Computed values

orthorhombic Na2AuAs (space group Cmcm), temperature: 600, bands: hse06, carriers: electrons, doping: 19; AMSET without the carriers' screening of phonons (r2SCAN's bands fitted to HSE06's, with spin-orbit coupling); AMSET-predicted Seebeck coefficient α at 600 K for 10¹⁹ cm⁻³ electron doping: -290 μV K⁻¹; maximum n-type power factor at 600 K (AMSET): 20.2 μW/(cm K²); AMSET power factor at 600 K and optimal electron doping along the most favourable axis: 48.2 μW/(cm K²); n-type power factor anisotropy at 600 K (AMSET, best-axis peak over worst-axis value at the same doping): 8.0; maximum n-type thermoelectric figure of merit at 600 K for an assumed κL: 0.74